At the r²SCAN+rVV10 level, Sr3Ca5Te8 [R-3m, #166] shows a B0 of 40 GPa.